Calculated properties

Formula & Space group & Method & Calculated E_gap [eV] \\
\hline
RbB2F7 & P2/c & HSE06 & 10.27 \\